DFT results

alpha-quartz GeO2 in P3121, interstitial Fe, in the lowest form on its migration path by DFT-PBEsol (remark: the supercell may bias an open shell's anisotropy; not checked against measurements) -> lowest principal value of the elastic dipole (positive if it expands the crystal) (charge +3, Fermi level at the valence band top) -3.6 eV, middle principal value of the elastic dipole (positive if it expands the crystal) (charge +3, Fermi level at the valence band top) -0.2 eV, highest principal value of the elastic dipole (positive if it expands the crystal) (charge +3, Fermi level at the valence band top) 2.2 eV
zinc-blende gallium arsenide in F-43m, vacancy-Zn pair (Va_As–Zn_Ga), lowest-energy structure taken separately for each charge by DFT (r2SCAN) -> lowest principal value of the elastic dipole (positive if it expands the crystal) (charge 0) -10.8 eV, middle principal value of the elastic dipole (positive if it expands the crystal) (charge 0) -2.3 eV, highest principal value of the elastic dipole (positive if it expands the crystal) (charge 0) -0.9 eV